Task: estimate the PBEsol + defect scattering theory result for the rearranged defect that replaces one Ti with B in titanium monosilicide (Pnma) (remark: not checked against measurements; only the initial slope, as a whole at.% may add far less; less reliable, as a host atom has left its site).
Answer: Tr(Δρ0)/(3c) (c → 0) 69.1 μΩ cm per at.%

Q: What does r2SCAN on r2SCAN+rVV10 geometries give for 2H-phase MoTe2 (P63/mmc) with 2.08% O-for-Te substitution (dopant concentration 5.4×10²⁰ cm⁻³) (bulk layered crystal, periodic array of neutral dopants, at the undoped r2SCAN+rVV10 lattice, no spin-orbit coupling) (remark: not checked against measurements)?
A: The K electron valley energy relative to the conduction band bottom in the undoped host is 0.139 eV, the Δ energy of the K conduction valley above the CBM, doped vs. undoped is -0.059 eV, the depth of the valence valley at K below the valence band edge in the undoped host is 0.071 eV and the doping-induced change in the depth of the K valence valley below the VBM is 0.092 eV.

Q: What does r2SCAN ΔSCF give for a Zn atom (neighbours O at 2.02, 2.03, 2.06, 2.07 and 2.14 Å; nearest metal Ga at 2.72 Å) in amorphous phase of In-Ga-Zn-O with 1:4:1 cation stoichiometry (defect-free, quenched sample 5) (remark: not checked against measurements; a learned potential made the glass)?
A: The ΔBE(Zn 2p) relative to the Zn mean in the defect-free film is -0.43 eV.

Q: What does GGA-PBEsol give for the [1-12] step on the (110) surface of iridium (Fm-3m) (unreconstructed, one layer high, from the vicinal (11 9 -1) surface with terraces 11.1 Å wide, mean over the Ir atoms with 7 neighbours within 3.25 Å)?
A: The atomic shift from the bulk-truncated position perpendicular to the vicinal plane (positive toward the vacuum) is -0.15 Å, the mean signed deviation of bond lengths from their bulk values is -2.6 % and the centre of gravity of the occupied d states referenced to the Fermi energy is -2.98 eV.

Q: What does transition-state theory on PBEsol with r2SCAN+rVV10's prefactor give for a single Pd adatom at a B step (with a triangular microfacet) of Al(111) (remark: the same calculation in r2SCAN+rVV10 missed its lab check on barriers; the adatom is metastable, as it's lower once it enters or rearranges the surface)?
A: The terrace diffusion hop rate per path at 25 °C is 8.8e+10 s⁻¹.

Q: What does ωB97X-D3(BJ) give for an intermediate of the gas-phase ligand exchange Ti(N(CH3)2)2Cl2 + BH3 → TiH(N(CH3)2)Cl2 + BH2N(CH3)2 (singlet, with both the old and the new bonds)?
A: The boron–nitrogen distance for the bond that the reaction forms is 1.53 Å and the B–N Mayer BO (bond made in the reaction) is 0.89.

Q: What does r²SCAN give for an O atom (bonded to 1 In and 2 Ga; 3.04 Å from the defect) at interstitial H (charge +1; as a hydroxyl; nearest metals Ga at 2.4 Å, Ga at 2.6 Å, Ga at 2.9 Å, Ga at 2.9 Å and In at 3.1 Å) in amorphous InGaO_x (In/Ga = 1/5) (remark: not checked against measurements; a learned potential made the glass; includes a lasting rearrangement of the glass; without the cell's charged background, about 0.2 eV higher per unit of positive charge; with the core hole its sign may differ)?
A: The O 1s binding energy shift in the initial-state approximation, relative to the O mean in the pristine film is -0.23 eV and the change in the atom's initial-state O 1s binding energy on introducing the defect is 0.01 eV.

Q: What does transition-state theory with Eckart tunneling on ωB97M-V//ωB97X-D3(BJ) give for the gas-phase oxidative addition Cu(acac) + N2H4 → Cu(acac)(NH2)2 (acac: acetylacetonate) (remark: this method missed its lab check on rates; spin-contaminated; may be far slower at low pressure; the pair may be trapped as a complex)?
A: The log10 k at 100 °C (high-pressure limit, k in cm³ molecule⁻¹ s⁻¹) is -21.4, the log10 k at 200 °C (high-pressure limit, k in cm³ molecule⁻¹ s⁻¹) is -19.9, the log10 k at 300 °C (high-pressure limit, k in cm³ molecule⁻¹ s⁻¹) is -18.8 and the log10 k at 400 °C (high-pressure limit, k in cm³ molecule⁻¹ s⁻¹) is -18.1.

Q: What does r2SCAN ΔSCF on r2SCAN+rVV10 geometries give for a surface Ga atom (bonded to 3 As, and to C of the adsorbate; 0.5 Å below the adsorbate-free surface's top heavy atom) beside intact adsorbed CO on clean (110) surface of GaAs (coverage 0.74 per nm²) (remark: its lab check passed, but had no case like this)?
A: The EB(Ga 2p3/2) − EB(substrate Ga 2p3/2) is 0.31 eV, the initial-state contribution to the substrate-referenced gallium 2p3/2 binding-energy shift is 0.04 eV and the final-state term of ΔEB(Ga 2p3/2) relative to the substrate peak is 0.27 eV.

Q: What does HSE give for S on O's site next to S on O's site in monoclinic HfO2 (P21/c) (charge -1, spin 1/2, on the O site with 3 Hf at a mean 2.08 Å and the O site with 3 Hf at a mean 2.08 Å, about C1 symmetry, nucleus: O with 4 Hf at 2.11 to 2.26 Å, 2.11 Å from the atom with the most spin)?
A: The local p-channel spin population (PAW-sphere projection) is 0.022 electrons.

Q: What does r2SCAN on HSE06 geometries give for F on O's site next to Ga on Zr's site in monoclinic ZrO2 (P21/c) (charge -1, spin 1/2, on the O site with 3 Zr at a mean 2.09 Å, about C1 symmetry, nucleus: O with 3 Zr at 2.08 to 2.18 Å, 2.48 Å from the atom with the most spin) (remark: this charge is never the stable one; in a test radical the isotropic part was over 25% off the all-electron value)?
A: The ¹⁷O hyperfine coupling (Axx + Ayy + Azz)/3 is -38.2 MHz and the A_dip(¹⁷O) (A∥ = A_iso + 2A_dip) is -2.98 MHz.

Task: estimate the spin-polarized r2SCAN+rVV10 on geometries relaxed without spin result for a zero-bias junction of FE Hf0.5Zr0.5O2(001) (Pca2_1) with O-terminated RuO2(100) on both sides (8 cation planes thick, ordered alloy, rutile RuO2 strained to fit the film, abrupt single-domain model, polarization counted from cubic fluorite, with 1 O removed for each outermost cation at its top interface, polarized toward the top interface) (remark: not checked against measurements; an electrode reconstructed; an energy is sensitive to spin; the reference film became distorted at an interface; includes any change in the interface's reconstruction).
Answer: formation energy of the O-deficient interface from the stoichiometric one, referenced to O2 at 0 K without correction 3.16 eV per O removed

Q: What does HSE give for an O vacancy near the interface of amorphous La2O3 on amorphous HfO2 (5.4 Å into the amorphous HfO2 from interface 1, at a site bonded to 3 Hf) (remark: one site in one model; a metastable level; the carrier is trapped on other atoms nearby; this method missed its lab check)?
A: The ε(-1/-2) − E_VBM, a-La2O3 is 3.69 eV, the trap depth below the conduction band of amorphous La2O3, -1/-2 transition is 1.04 eV, the ε(-1/-2) − E_VBM, a-HfO2 is 4.36 eV and the trap depth below the conduction band of amorphous HfO2, -1/-2 transition is 1.19 eV.

Q: What does PBEsol (partly with r2SCAN force constants) + T-matrix and Boltzmann transport give for interstitial Cu in C (Fd-3m) (neutral, 1 unpaired electron) (remark: the same calculation in r2SCAN missed its lab check; leaves out scattering by the defect's spin or reorientation; rough, as its electronic state depends on the k-points; the force constants are rough)?
A: The lattice thermal conductivity κL (300 K, 1e17 defects/cm³) is 2260 W m⁻¹ K⁻¹, the phonon heat conductivity for 1 × 10¹⁸ defects per cubic centimetre at 300 K is 2020 W m⁻¹ K⁻¹, the κL at 300 K with 1 × 10¹⁹ defects/cm³ is 1170 W m⁻¹ K⁻¹ and the κL at 300 K with 1 × 10²⁰ defects/cm³ is 317 W m⁻¹ K⁻¹.

Task: estimate the r2SCAN on HSE06 geometries result for Mn on Ga's site next to interstitial Be in wurtzite GaN (P63mc) (charge +2, spin 2, about Cs symmetry, nucleus: Ga with 4 N at 1.93 to 1.97 Å, 3.2 Å from the atom with the most spin, mean of 2 alike) (remark: the isotropic part lacks core polarization; in a test radical the isotropic part was over 25% off the all-electron value).
Answer: ⁶⁹Ga isotropic hyperfine coupling 20.6 MHz and axial hyperfine coupling constant b of ⁶⁹Ga (with A∥ = a + 2b) 1.32 MHz

Task: estimate the r2SCAN+rVV10//rev-vdW-DF2 result for adsorbed HBr on Al-terminated Al3Ti(110) carrying 8.6 pre-adsorbed Br per nm² (1.4 nm² cell) (remark: the same calculation in rev-vdW-DF2 missed its lab check on clean surfaces; the surface itself rearranges; the layer rearranges into a lower form than its reference; the layer has a lower arrangement that the search missed; may include a further rebuilding of the surface).
Answer: binding energy to the surface (negative if bound) -0.26 eV and coverage-induced change in adsorption energy from the clean surface (positive if weaker) 0.00 eV

Task: estimate the r2SCAN ΔSCF on r2SCAN+rVV10 geometries result for an O atom (in Cl2MoO; bonded to Mo, and to Si and Co of the surface) of reacted MoOCl4 (split into Cl2MoO (on Co and Si), Cl (on Si) and Cl (on Co and Si)) on bare CoSi2(111), ending in a Si-Co-Si trilayer (coverage 0.91 per nm²) (remark: its lab check passed, but had no case like this; other products may be lower).
Answer: BE(O 1s) relative to the Fermi edge with single-line experimental calibration 530.50 eV

Q: What does r²SCAN give for a Zn atom (bonded to 4 O and 1 H; to 4 O without the defect; 2.21 Å from the defect) at an O vacancy holding one H (charge +1; as H on metal; the missing O was bonded to 2 Ga and 1 Zn; nearest metals Ga at 1.8 Å, Ga at 1.9 Å, Zn at 2.6 Å, Zn at 2.9 Å and Ga at 3.3 Å) in amorphous Ga-Zn oxide (Ga:Zn = 1:1) (remark: such values missed their lab check; a learned potential made the glass)?
A: The QCC C_Q for Zn-67 is 17.6 MHz and the EFG asymmetry parameter η is 0.78.

Task: estimate the HSE06 on r2SCAN geometries result for the 90 O atoms in amorphous InZnO_x (In/Zn = 1/1) (defect-free, quenched sample 6) (remark: such values missed their lab check; a learned potential made the glass).
Answer: overall mean magnitude of the ¹⁷O NMR quadrupolar coupling C_Q 2.79 MHz, site-averaged magnitude of the ¹⁷O NMR quadrupolar coupling C_Q (15 sites with 3 metal atoms in the first coordination shell) 4.34 MHz, site-averaged magnitude of the ¹⁷O NMR quadrupolar coupling C_Q (72 sites with 4 metal atoms in the first coordination shell) 2.54 MHz and site-averaged magnitude of the ¹⁷O NMR quadrupolar coupling C_Q (3 sites with 5 metal atoms in the first coordination shell) 1.01 MHz

Q: What does ωB97M-V//r2SCAN+rVV10 give for the reaction Al* + 3 F* + 3 Ga(NMe2)3(g) → Al vacancy + Al(NMe2)3(g) + 3 GaF(NMe2)2(g) at a top Al atom (originally bonded to 5 F) on (11-20) facet of α-AlF3 (1.39 nm² cell) (remark: r2SCAN+rVV10 missed its lab check on which materials etch)?
A: The ΔE_rxn per atom removed (overall reaction) is 5.04 eV.

Task: estimate the rev-vdW-DF2 result for the band of the N-C stretch of CH2 bonded to C and N (mixed with the rock of CH3 bonded to C; the higher in wavenumber of 2 such; one mode per cell) at the reacting site after the step Si-H* + Hf(NEt2)4 → Si-Hf(NEt2)3* + HNEt2 on dimerized Si(100) slab (2×1 reconstruction, one terminal H per dimer atom) (1.2 nm² cell) (remark: the product may have lower forms).
Answer: average bond length for the stretching mode 1.457 Å

Q: What does r²SCAN give for sodium interstitial in amorphous Pd80Si20 (relaxed from the largest voids, mean over sites) (remark: not checked against measurements; a learned potential made the glass)?
A: The formation energy in the Na-rich limit (bulk Na reference) is 0.50 eV and the solution energy at the saddle point of the lowest-barrier hop, relative to bulk Na is 1.44 eV.

Task: estimate the r²SCAN result for an O atom (bonded to 2 Ga and 1 Zn at 1.84 to 2.03 Å) in amorphous GaZnO_x (Ga/Zn = 5/1) (defect-free, quenched sample 8) (remark: such values missed their lab check; a learned potential made the glass).
Answer: electric quadrupole coupling constant C_Q of the O-17 nucleus 5.13 MHz and EFG asymmetry parameter η 0.34

Q: What does ωB97M-V//ωB97X-D3(BJ) give for the gas-phase dissociation CoCp(CO)(OH2) → CoCp(CO) + H2O (remark: not checked against measurements; a ground state's spin is unsure)?
A: The BDE(0 K) is 0.31 eV.